Simulation summary

According to r²SCAN+U+rVV10, MnZnBr4 in R-3m has a ⟨V_Bader⟩(Zn) of 11.6 Å3, a ⟨V_Bader⟩(Mn) of 11.9 Å3 and a ⟨V_Bader⟩(Br) of 32.9 Å3.
According to hybrid DFT (HSE06), CoCd3Cl8 in R-3m has a calculated E_gap of 4.41 eV.
According to DFT (r2SCAN), Y6Si2TeS3 in C2/m has a ħω_p (intraband, unscreened) of 3.53 eV, a minimum unscreened plasma energy over polarizations of 2.80 eV, a lowest bulk plasmon energy of 16.39 eV, a solar absorptivity of the opaque material of 61 %, a luminous transmittance of a 10 nm thick film of 48 % and an energy width ΔE of the hyperbolic window of 0.00 eV.
According to r²SCAN+rVV10, CdIn2I2Cl2 in C2/m has a dNN(Cd–Cl) of 2.62 angstrom, a dNN(In–Cl) of 2.94 angstrom and a dNN(Cd–I) of 3.00 angstrom.